1. Cu(100) (clean surface), ordered monolayer of the phosphonic acid C6H7O3P (R-PO(OH)2 → RPO3* + H2, R = phenyl), areal density 5.26 nm⁻², 2-molecule supercell: rev-vdW-DF2 (remark: this kind of calculation missed its lab check) SAM thickness (uncoated surface's top atom to molecules' top atom, H atoms excluded) 6.9 Å